Simulation summary

| Crystal | Symmetry | Case | Theory | Remark | Hole effective mass m$_{h}$* harmonically averaged over directions [m_0] |
|---|---|---|---|---|---|
| M'-YTaO$_{4}$ | P2/c, no. 13 | +3% biaxial strain in the (100) plane | GLLB-SC | - | 2.418 |
| Cu$_{2}$InGaO$_{4}$ | P$\bar{3}$m1, no. 164 | - | LDA | doubtful | 2.830 |
| SiO$_{2}$ | P6$_{2}$22, no. 180 | +2% biaxial strain in the (10-10) plane, other dimensions held | r2SCAN | doubtful | 2.742 |
| GeSn2N4 | Pm | - | PBEsol | doubtful: the gap is so narrow that the bands may be inverted | 2.660 |